Simulation summary

Ni6Zn2N (space group Fm-3m), (111) surface, 16.6 Å film; PBEsol; calculated electronic band gap 0.00 eV
Ta4Nb3C7 (space group R-3m), Ti substituting for Ta (site 1 of 2), 25% Ti; r²SCAN; unit-cell edge length a 3.150 angstrom; length of lattice vector c 53.99 angstrom; doped-site bond distance d_avg, averaged over the 6 nearest neighbours 2.198 angstrom; relative change in volume per atom -1.159 %
thortveitite-type Ca2As2O7 (space group C2/m), Sn(As) defect, sublattice concentration 1/6; PET-OMat-S (machine-learned potential); ΔE_sub 1.75 eV
In3GaPAs3(11-20) (space group P3m1), 4.2 Å slab; HSE06; γ_surf 0.42 J/m^2
Ba2MgAu (space group R3m), Zn(Mg) defect, sublattice concentration 1/7; r²SCAN; ΔE_sub -0.30 eV
Sc2Ti2Sn2O (space group I4/mmm), (100) surface, 4.1 Å film; r²SCAN; mean nearest-neighbour (NN) spacing 2.355 angstrom; film thickness (nucleus to nucleus) 2.661 angstrom; shortest interatomic distance 2.116 angstrom
V5Mn6Ga (space group C2/m), Sn(V) defect (site 2 of 3), sublattice concentration 1/10; r²SCAN (remark: doubtful); unit-cell edge length a 7.449 angstrom; b 12.92 angstrom; length of lattice vector c 4.308 angstrom; doped-site bond distance d_avg, averaged over the 14 nearest neighbours 2.870 angstrom; relative change in volume per atom 5.359 %
ordered Ba0.75Sr0.25Au (space group Im-3m), neutral Va(Sr) defect, 32-site supercell, all Δμ = 0 relative to the elemental phases; OFR2 (remark: doubtful: it includes the strain energy of another functional's geometry); formation energy E_f 1.41 eV
ScHfZr2 (space group Pnma); PET-OMAD-S (machine-learned potential); volume 22.3 Å³ per atom
Ca3Pd2Au7(100) (space group C2/m), 4.5 Å slab; r²SCAN+SOC (remark: doubtful); E_vac − E_F 3.90 eV
CoAg2Ni6Cu6 (space group Fmm2); EAM (force field); volume 12.3 Å³ per atom
CaIn5O8 (space group F-43m); r²SCAN+D3(BJ)-ATM; density of electronic states g(E) within roughly 0.4 eV on either side of the Fermi level 0.101 states/eV per atom
CoNi3Ge4 (space group Pm); r²SCAN; unit-cell edge length a 5.292 angstrom; b 3.395 angstrom; length of lattice vector c 5.857 angstrom
Ba2Mg3In4Al (space group C222), Zn substituting for Mg (4-fold site), 1 in 9; vdW-DF-C09 (remark: doubtful: it includes the strain energy of another functional's geometry); ΔE_sub 0.30 eV
FeGeOSe (space group Pca21), two-dimensional (2D) nanosheet, 1-layer; r²SCAN (remark: not the ground state); conduction band minimum below the vacuum level 4.14 eV
Y2NBi(100) (space group P4/nmm), 6.8 Å slab; r²SCAN+rVV10; calculated electronic band gap 0.00 eV